formula & symmetry & case & theory & remark & A$_{iso}$(⁶³Cu) [MHz] \\
\hline
cubic Y2O3 & Ia-3 & Cu on Y's site, charge 0, spin 1, on the Y site with 6 O at a mean 2.28 Å, about S6 symmetry, nucleus: Cu with 6 O at 2.13 Å, part of the defect and with the most spin & r²SCAN on HSE06 geometries & transition-metal guests' couplings missed their lab check; much of the isotropic part may be the PAW potential's error; the orbital term is left out, and may be large & -255 \\
alpha-Al$_2$O$_3$ & - & Cu$_\text{i}$-Mg$_\text{Al}$, charge +1, spin 1/2, about C1 symmetry, nucleus: Cu with 6 O at 1.94 to 2.09 Å, 1 Mg at 2.20 Å and 1 Al at 2.26 Å, part of the defect and with the most spin & r²SCAN on HSE06 geometries & transition-metal guests' couplings missed their lab check; much of the isotropic part may be the PAW potential's error; the orbital term is left out, and may be large & -257 \\